Q: What does HSE06 give for the Si_Al defect in zinc-blende aluminum phosphide (charge +1)?
A: The Si-P bond length (4 nearest P atoms) is 2.28 Å and the Si–P stretching force constant for the 4 nearest P neighbors is 7.4 eV/Å².

Q: What does PBEsol give for Si on Ga's site in zinc-blende GaP [F-43m] (charge +1)?
A: The Si-P bond length (4 nearest P atoms) is 2.29 Å and the Si–P stretching force constant for the 4 nearest P neighbors is 7.0 eV/Å².